Simulation summary

| Crystal | Symmetry | System | Theory | Remark | Result |
|---|---|---|---|---|---|
| m-HfO$_{2}$ | - | Ti–F complex (Ti$_{Hf}$–F$_{O}$), O site, CN = 3 (Hf), d$_{avg}$ = 2.08 Å, M = 1 μB (q = 0), 2 μB (q = -1) | r2SCAN meta-GGA | the host also self-traps holes; such energies were too low in their lab check | vertical emission energy if radiative (hole capture at charge -1) 3.30 eV |
| HfZrO4 | Pc | Y on Zr's site next to interstitial H, net spin 1 μB at charge -1 and 0 μB at charge -2, in a metastable form at charge -1 | DD-r²SCAN | one charge is never the lowest (negative U); the host also self-traps holes; such values missed their lab check | vertical emission energy if radiative (hole capture at charge -2) 0.94 eV; vertical photoionization energy (hole release from charge -1) 5.36 eV |
| cubic C | Fd$\bar{3}$m | Se substitutional (Se$_{C}$), spin state with total moment 0 μB for defect charge +2 and 1 μB for defect charge +1 | r2SCAN meta-GGA | such energies were too low in their lab check | vertical emission energy if radiative (electron capture at charge +2) 1.57 eV; vertical photoionization energy (electron release from charge +1) 2.68 eV; vertical emission energy if radiative (hole capture at charge +1) 1.68 eV; vertical photoionization energy (hole release from charge +2) 2.79 eV |
| β-Si$_{3}$N$_{4}$ | - | Hf–Ge complex (Hf$_{Si}$–Ge$_{Si}$), spin state with total moment 0 μB for defect charge 0 and 1 μB for defect charge -1 | HSE06 hybrid DFT | one charge is never the lowest (negative U); the pair isn't bound at some charges; such energies were too low in their lab check | vertical emission energy if radiative (electron capture at charge 0) 0.23 eV; vertical photoionization energy (electron release from charge -1) 2.16 eV; vertical emission energy if radiative (hole capture at charge -1) 3.60 eV; vertical photoionization energy (hole release from charge 0) 5.53 eV |
| A-La$_{2}$O$_{3}$ | - | C substituting for O (C$_{O}$), spin state with total moment 2 μB for defect charge +2 and 1 μB for defect charge +1 | DD-r²SCAN | one charge is never the lowest (negative U); the host also self-traps holes; such values missed their lab check | vertical emission energy if radiative (hole capture at charge +1) 2.46 eV; vertical photoionization energy (hole release from charge +2) 4.57 eV |